First-principles data

r2SCAN meta-GGA run on TaC (Fm-3m), migration of the iodine interstitial, I on the C site with that atom kicked out in the ground state, at the highest saddle point for 3D diffusion, where I has 4 C and 4 Ta neighbors finished: lower I vibrational frequency ħω normal to the jump path in a rigid host lattice = 35 meV, higher I vibrational frequency ħω normal to the jump path in a rigid host lattice = 35 meV